DFT results

Q: What does PET-OMat-S (machine-learned potential) give for NbCr8 (I4/mmm)?
A: The lowest zone-center optical phonon frequency (negative if imaginary) is 150.9 cm⁻¹.